Computed values

[r2SCAN] cubic PdAl (space group P2_13, no. 198), (1 0 0) face, top layer PdAl, then PdAl: vertical relaxation of surface aluminum (negative towards the centre of the slab) = -0.17 Å, vertical relaxation of surface palladium (negative towards the centre of the slab) = -0.16 Å
[r2SCAN with HSE06 band edges] rutile SnO2 (space group P42/mnm), interstitial Li, in the growth that favours it most: defect formation energy ΔH_D,q (q = +1, E_F = E_V) = -2.37 eV, defect formation energy ΔH_D,q (q = 0, E_F = E_V) = 0.45 eV
[r2SCAN+rVV10 with HSE06 band edges] 2H-WSe2, As incorporated on the W sublattice (remark: further charges may be stable): transition level ε(0/−) measured from the VBM = 0.53 eV, transition level ε(0/−) measured down from the CBM = 0.98 eV
[r2SCAN with HSE06 band edges] 2H-SiC (space group P63mc), P on C's site, in the growth that favours it most (remark: further charges may be stable): defect formation energy ΔH_D,q (q = +1, E_F = E_V) = 0.08 eV, defect formation energy ΔH_D,q (q = 0, E_F = E_V) = 3.20 eV